r2SCAN predicts that a near-interface Ga-O bond (regular, non-defective) in the HfO2/GaN(0001) stack (0.0 Å into the GaN from interface 1, the Ga face, (0001), of GaN against HfO2, total charge 0, reaction: among the atoms of Ga-O + H2, a step that breaks O-Hf, O-Hf, Hf-O, Hf-O, Hf-H, Hf-O, O-Hf and H-H and forms O-H, O-Hf, Hf-O, O-Hf, Hf-O, Hf-O, Hf-H and Hf-O) (remark: one path at one site in one model; a more direct path may be much lower; may include a change elsewhere in the stack; the top is that of the reactants' approach, before the bond breaks; not checked against measurements) has a forward barrier of 0.07 eV and a reverse barrier of 0.17 eV.

rev-vdW-DF2 predicts that CH3CCHCCH2* on Al-terminated Ni2Al3(10-11) (remark: this method missed its lab check) has a formation energy (against CH4(g) and H2(g)) of 4.20 eV.

ωB97M-V/SMD//B3LYP-D4 gives aqueous-phase Ti–O bond breaking by the OH⁻ anion in titanium silicate modeled by the TiF3-OSi(OH)3 cluster (microsolvated by 3 additional H2O, c(etchant) = 1 mol/L, bond hydrolysis) (remark: this method missed its lab check; includes the metal's uptake of water; the metal may hold too few waters; forms with a further bridge, which can be much lower, were left out) an electronic energy of the reactant complex relative to the separated reactants of -191.6 kJ/mol, an electronic energy of the transition state relative to the separated reactants (Ti-O breaks) of -172.4 kJ/mol and an electronic energy of the product complex relative to the separated reactants of -180.1 kJ/mol.

DD-PBE0 on HSE06 geometries predicts that a pair made of Ga-site Mg and an As-site vacancy in zinc-blende GaAs (space group #216) (charge +1, spin 1/2, about C3v symmetry, nucleus: Mg with 3 As at 2.55 to 2.56 Å, part of the defect, 4.09 Å from the atom with the most spin) (remark: this charge is never the stable one; not fully relaxed; the isotropic part lacks core polarization) has an isotropic ²⁵Mg hyperfine coupling a of -4.66 MHz and an axial ²⁵Mg hyperfine coupling b (A∥ = a + 2b) of -1.22 MHz.

r2SCAN+rVV10 gives the etch step (*O)3Si(OH) + HCl(g) → (*O)2SiCl(OH) + *OH (HCl breaking the Si-O back bond) on amorphous SiO2 with 1.4 × 10¹⁴ free OH groups/cm² (surface Si with pre-reaction bonds to O of 1.62, 1.63, 1.65 and 1.66 Å, of which the 1.66 Å one breaks, lateral cell area 1.45 nm²) (remark: one patch of a glass that a learned potential made; one site of one small amorphous model; the surface is metastable, as it has a lower form) a highest occupied level of the slab (before the step, relative to vacuum) of -8.00 eV, a lowest unoccupied level of the slab (before the step, relative to vacuum) of -2.21 eV and a change in the cell's outward dipole (at the transition state, from the surface before the step) of -0.21 e Å.

RPBE on rescaled r2SCAN geometries gives a freestanding 0.8-nm-thick (10-10)-oriented thin film of Pd2Al3 (space group #164) (7 atomic layers, Al-terminated on both sides, T = 300 K, transport along [1-210]) (remark: not checked against measurements) a ballistic conductance per width (Fermi level shifted by -0.2 eV) of 4.83 G₀/nm, a ballistic conductance per width (Fermi level shifted by -0.1 eV) of 4.59 G₀/nm, a ballistic conductance per width (Fermi level shifted by +0.1 eV) of 5.73 G₀/nm and a ballistic conductance per width (Fermi level shifted by +0.2 eV) of 6.97 G₀/nm.

r2SCAN + T-matrix and Boltzmann transport gives Zn-site Mn in ZnInGaO4 (space group #160) (ordered cell, 1 × 10²⁰ defects per cm³, each with charge +3 and 2 unpaired electrons, no phonon scattering by free carriers) (remark: this method missed its lab check on dopants that give free carriers; the defect's scattering is probably a little low; leaves out scattering by the defect's spin or reorientation; the real, disordered material conducts heat much less well) a mean phonon-defect scattering rate (0.5 THz) of 0.12 ns⁻¹, a mean phonon-defect scattering rate (1 THz) of 3.2 ns⁻¹, a mean phonon-defect scattering rate (1.5 THz) of 36 ns⁻¹, a mean phonon-defect scattering rate (2 THz) of 190 ns⁻¹, a mean phonon-defect scattering rate (3 THz) of 99 ns⁻¹ and a mean phonon-defect scattering rate (4 THz) of 130 ns⁻¹.

harmonic transition-state theory on rev-vdW-DF2 predicts that the decomposition of SiH3CH3* to SiH2CH3* + H* over silicon-terminated tetragonal MoSi2(112) with preadsorbed bromine (6.5 atoms/nm²) (lateral cell area: 1.24 nm²) (remark: this method missed its lab check on clean surfaces' barriers; the layer has a lower arrangement that the search missed; the surface itself rearranges; the layer rearranges into a higher form than its reference, and a lower one may exist) has a log10 of the reaction probability per collision from the gas (300 °C, if the layer doesn't block it) of -12.0.

HISS predicts that an O vacancy in amorphous In-Ga oxide (In:Ga = 1:2) (remark: a learned potential made the glass; not checked against measurements; in r2SCAN it would probably ionise first at most sites; a larger cell would probably lower r2SCAN's barrier at most sites) has a standard deviation over sites of the lowest single-hop barrier (charge 0, the vacancy moves) of 0.72 eV.

r2SCAN on HSE06 geometries predicts that a pair made of Hf-site Al and O-site F in HfZrO4 (space group #7) (polar orthorhombic phase, Hf and Zr in alternate (001) planes, charge -1, spin 1/2, on the O site with 2 Hf and 1 Zr at a mean 2.11 Å, about C1 symmetry, nucleus: Zr with 6 O at 2.05 to 2.25 Å and 1 F at 2.56 Å, with the most spin) (remark: not checked against measurements) has a quadrupole coupling eQVzz/h of ⁹¹Zr of -55.9 MHz.

r2SCAN molecular dynamics gives one impact of a neutral 15 eV Ar atom on GaN(0001) carrying 3 Cl per 4 outermost Ga (perpendicular incidence, impact site 0.1 Å from the centre of the largest hollow among the top atoms, path missing Ga (0.1 Å below the top) by 0.89 Å and N (0.7 Å below the top) by 0.96 Å, slab temperature 0 K) (remark: one trajectory, not a mean) a greatest recoil energy of any of the slab's Cl atoms of 1.35 eV.

r2SCAN predicts that an O atom (bonded to 1 In and 2 Ga at 1.80 to 2.08 Å) in amorphous indium-gallium oxide (1:5 In:Ga) (defect-free, melt-quenched sample 5) (remark: such values missed their lab check; a learned potential made the glass) has a quadrupole coupling C_Q of ¹⁷O of 5.36 MHz and a field-gradient asymmetry η of 0.07.

HSE06 gives Al-site C in 2H-AlN (total magnetic moment 1 μB for q = -2 and 0 μB for q = -3, metastable configuration at q = -3) (remark: it has rearranged away from the named sites; one charge is never the lowest (negative U); one vibration describes it poorly; such values missed their lab check) a Huang Rhys factor (charge -2, from the geometry of charge -3) of 18, an effective phonon energy (charge -2, along the -2/-3 configuration coordinate) of 71 meV, a Huang Rhys factor (charge -3, from the geometry of charge -2) of 35, an effective phonon energy (charge -3, along the -2/-3 configuration coordinate) of 49 meV and an emission width at 0 K (hole capture at charge -3) of 0.43 eV.

r2SCAN+rVV10 gives the reaction OH* + NH3 → NH2* + H2O (surface group's replacement) on hydroxylated rutile SnO2(110), with 4.7 terminal OH and 4.7 bridging OH per nm² (1.29 nm² cell) (remark: not checked against measurements; other bonds change too; sensitive to the slab's thickness) a reaction energy (from the separated reactants to the separated products) of -0.01 eV and a desorption energy of the gaseous product of 0.20 eV.

r2SCAN+rVV10 predicts that the reaction O-H* + NiCp2 → O-Ni(C5H5)* + CpH (first ligand exchange) on hydroxylated monoclinic-phase HfO2 (-111), OH site density 2.3 per nm² terminal plus 2.3 per nm² bridging (lateral cell area of 1.31 nm²) (remark: a structure isn't fully relaxed) has a length of the new Ni-O bond in the product of 1.85 Å.

r2SCAN with HSE06 band edges predicts that Nb-site K in B-Nb2O5 (remark: such peaks were too low in GaN) has an emission peak if radiative (electron capture at charge -1) of 1.02 eV.

RPBE on rescaled rev-vdW-DF2 geometries predicts that Cl diffusion from a deeper to a shallower site at Co/Si-terminated CoSi2(110) (1.2 Cl atoms/nm², from the lowest-energy site at a depth of 2.15–4.3 Å to the lowest-energy site within 2.15 Å below the surface) (remark: not checked against measurements; metastable, as a structure with a displaced host atom lies over 1 eV lower; a lower route may have been missed; the saddle leads to a state with a displaced host atom; not the effective barrier, as the route passes a lower minimum that would trap the atom) has an energy of the saddle point relative to the starting site (without zero-point energy) of 0.54 eV.

PBE0-D3(BJ) on r2SCAN+rVV10 geometries predicts that the reaction Si-O + H2 → Si-H + H-O of one molecule with one Si-O bond in amorphous La2Si2O7 (at one 1.63 Å bond picked as typical, with the attacked Si bonded to 4 O, and the leaving O to 1 Si and 2 La at angles of 103° and 134° to the bond) (remark: a learned potential made the glass; the highest of 2 saddles) has a theoretical gap of the cell at Γ (at the transition state) of 5.42 eV.

PBEsol on r2SCAN geometries predicts that an Ga atom occupying an Ru site in amorphous Ru70Ta30 (mean across local environments, one per site) (remark: not checked against measurements; a learned potential made the glass; sites were chosen for an easy hop of the host's atom) has a binding energy to a neighbouring Ru vacancy (positive if they attract) of 0.27 eV and a barrier to hop into a neighbouring Ru vacancy of 0.15 eV.

r2SCAN+rVV10 gives Zr-substituted wurtzite AlN (cation-site fraction 6.25%) with compensating cation vacancies (cation-site fraction 2.08%) ((0001) film, ε_xx = ε_yy = -2%, single SQS cell (Al44Zr3N48), lowest unconstrained switching pathway found, 48 f.u. switched) a volume per cation site (at the transition state) of 21.21 Å³, a c/a ratio (at the transition state) of 1.667 and a theoretical band gap (at the transition state) of 3.00 eV.

r2SCAN+rVV10 predicts that one Zn atom on suspended single-layer 1H-MoSe2 with one O substituting for Se on the upper side (remark: this method missed its lab check) has a binding energy (at its deepest site, against the free atom, positive if bound) of 0.47 eV, an energy relative to the free atom (at the transition state for passing through) of 3.05 eV, an energy relative to bulk Zn (at its deepest site) of 1.21 eV, an energy relative to bulk Zn (at the transition state for passing through) of 4.73 eV, an energy relative to an adatom on the pristine sheet (at its deepest site) of -0.27 eV and an energy relative to an adatom on the pristine sheet (at the transition state for passing through) of 3.25 eV.

LAK + defect scattering theory predicts that a pair made of N in an interstitial position and an Al-site vacancy in Al2Sc (space group #227) (remark: not checked against measurements) has a residual resistivity in the dilute limit of 39.0 μΩ cm per at.%.

r2SCAN on HSE06 geometries predicts that F on O's site next to interstitial H in ZrSiO4 (space group I41/amd) (charge -1, spin 1/2, about C1 symmetry, nucleus: Zr with 7 O at 2.19 to 2.35 Å and 1 F at 2.30 Å, with the most spin) has a net spin on the atom (in its Voronoi cell) of 0.626 electrons.

harmonic transition-state theory on optB88-vdW//rev-vdW-DF2 predicts that CH3CH2OH* → CH3CH2O* + H* on Ir(111) with 2.5 Me-amd per nm² (1.61 nm² cell, Me-amd: N,N'-dimethylacetamidinate) (remark: the same calculation in rev-vdW-DF2 missed its lab check on clean surfaces' barriers; any barrier to entering the layer is left out) has a log10 of the reaction probability per collision from the gas (300 °C, if the layer doesn't block it) of -1.3.